Computed values

1. sinoite (disilicon dinitride oxide), Cr incorporated on the Si sublattice (CrSi), charge -1, spin 3/2, about C1 symmetry, nucleus: Cr with 1 O at 1.84 Å and 3 N at 1.91 to 1.92 Å, part of the defect and with the most spin: DD-PBE0 on HSE06 geometries (remark: not checked against measurements) eQV_zz/h at the ⁵³Cr nucleus 33.2 MHz
2. 3C-gallium phosphide, Cr incorporated on the Ga sublattice (CrGa), charge 0, spin 3/2, about C3v symmetry, nucleus: Cr with 4 P at 2.36 to 2.38 Å, part of the defect and with the most spin: DD-PBE0 on HSE06 geometries (remark: not checked against measurements) eQV_zz/h at the ⁵³Cr nucleus 29.6 MHz
3. rutile germanium dioxide (P42/mnm), Cr incorporated on the Ge sublattice (CrGe), charge -1, spin 3/2, about D2h symmetry, nucleus: Cr with 6 O at 1.94 to 1.97 Å, part of the defect and with the most spin: r²SCAN on HSE06 geometries (remark: not checked against measurements) eQV_zz/h at the ⁵³Cr nucleus 5.53 MHz
4. germanium-I, Cr interstitial (Cr_i), at the measured lattice, charge +1, spin 5/2, about Td symmetry, nucleus: Cr with 10 Ge at 2.57 to 2.86 Å, part of the defect and with the most spin: DD-PBE0 on HSE06 geometries (remark: not checked against measurements) eQV_zz/h at the ⁵³Cr nucleus 0.00 MHz